Calculated properties

crystal & symmetry & system & theory & E − E(Cm order, 48% unlike pairs) [meV per atom] \\
\hline
monoclinic Zn$_4$Mg$_3$O$_7$ & Cm & Cm-type order, 52% pairs of dissimilar atoms & r2SCAN & -0.375 \\